DFT results

According to r2SCAN, NiRhP (#216) has an elastic stiffness constant C$_{44}$ of 63.48 GPa, a Poisson's ratio ν$_H$ in the Hill approximation of 0.362, a polycrystalline longitudinal elastic wave velocity v$_l$ of 6.125 km s⁻¹, a polycrystalline transverse sound velocity of 2.846 km s⁻¹ and a Debye temperature Θ$_D$ from the average sound velocity of 407.0 K.
At the PET-MAD-S 1.6 (machine-learned potential) level, PdSr$_2$ (#140) shows an elastic stiffness constant C$_{44}$ of 6.37 GPa, a Poisson's ratio ν$_H$ in the Hill approximation of 0.316, a polycrystalline longitudinal elastic wave velocity v$_l$ of 3.126 km s⁻¹, a polycrystalline transverse sound velocity of 1.622 km s⁻¹ and a Debye temperature Θ$_D$ from the average sound velocity of 167.8 K.
At the Stillinger-Weber (force field) level, ordered ZnSe$_{0.125}$Te$_{0.875}$ (#156) shows an elastic stiffness constant C$_{44}$ of 21.09 GPa, a Poisson's ratio ν$_H$ in the Hill approximation of 0.325, a polycrystalline longitudinal elastic wave velocity v$_l$ of 3.915 km s⁻¹, a polycrystalline transverse sound velocity of 1.992 km s⁻¹ and a Debye temperature Θ$_D$ from the average sound velocity of 219.9 K.
At the PBEsol level, TiSi$_4$TaC$_6$ (#156) shows an elastic stiffness constant C$_{44}$ of 56.82 GPa, a Poisson's ratio ν$_H$ in the Hill approximation of 0.290, a polycrystalline longitudinal elastic wave velocity v$_l$ of 8.192 km s⁻¹, a polycrystalline transverse sound velocity of 4.453 km s⁻¹ and a Debye temperature Θ$_D$ from the average sound velocity of 658.0 K.